Simulation summary

Task: estimate the DFT-HSE06 result for the (W_{Hf} + Va_{O}) complex in monoclinic HfO2 (P21/c, monoclinic) (charge 0, spin 1, on the O site with 4 Hf at a mean 2.20 Å, about C1 symmetry, nucleus: Hf with 7 O at 2.04 to 2.27 Å, 3.33 Å from the atom with the most spin) (remark: hardly checked against measurements for such a metal; the isotropic part lacks core polarization).
Answer: Hf-177 isotropic HFCC 6.05 MHz and ¹⁷⁷Hf anisotropic hyperfine parameter b (A∥ = a + 2b) 0.27 MHz